First-principles data

## monoclinic Pt<sub>2</sub>Cu<sub>3</sub>Al<sub>4</sub> (P2/m), neutral platinum vacancy (VPt) (site 2 of 2), 36-atom supercell, referenced to the pure elements
SG4 results
remark: doubtful: it includes the strain energy of another functional's geometry
defect formation energy: 2.1 eV

## (110) cubic MnFeAs surface (F-43m), thickness t = 7.7 Å
MS-PBEl results
remark: doubtful
electron work function: 4.2 eV